Simulation summary

Crystal, System, Theory, Remark, Result
amorphous InGaZnO4 of low density (4.75 g/cm³), "In atom (bonded to 4 O; to 5 O without the defect; 3.25 Å from the defect) at an O vacancy (charge +2; the missing O was bonded to 2 In and 1 Ga; nearest metals In at 2.2 Å, Ga at 2.3 Å, Zn at 2.8 Å and In at 3.3 Å)", HSE06 on r2SCAN geometries, "such values missed their lab check, which had only other elements; a learned potential made the glass; includes a lasting rearrangement of the glass", ¹¹⁵In NQCC (C_Q) 238 MHz
OH-terminated amorphous SiO2 (4.1 OH nm⁻²), "surface O atom (bonded to Si, and to C of the adsorbate; accepting an H bond from O; 0.4 Å below the adsorbate-free surface's top heavy atom) beside reacted CH2 (turned into CH3 (with H from the slab, on O)), θ = 0.69 nm⁻²", r2SCAN+rVV10, "one small patch, and a learned potential made the glass; the surface is metastable, as it has a lower form; other products may be lower", "internuclear distance of the oxygen-silicon bond 1.63 Å; bond length between surface O and adsorbate C 1.44 Å; H-bond distance as acceptor, measured to the H on the donor O 1.86 Å"
bare Ru(0001), "H2O adsorbed on a full inhibitor layer of hexafluoroacetylacetone (enol) (bound by Hhfac → C5HO2F6* + ½ H2; 2.5 per nm²), 1.57 nm² cell", RPBE//r2SCAN+rVV10, r2SCAN+rVV10 missed its lab check on layers' densities and losses; includes a rearrangement of the surface, "molecular adsorption energy, E(surface + molecule) − E(surface) − E(molecule) -0.25 eV"
Si–C bond cleavage by aqueous HF2⁻ in the low-k organosilicate cluster model SiF3-CH3, "6 added explicit waters, c(etchant) = 1 mol/L, along the associative path", LC-ωPBE-D3(BJ)/SMD//B3LYP-D4, this method missed its lab check, ΔG‡ at 25 °C (maximum rise in G from the reactants or any prior minimum) 116.3 kJ mol⁻¹; log10(k_Eyring/s⁻¹) per bond at 25 °C with 1 mol/L etchant -7.6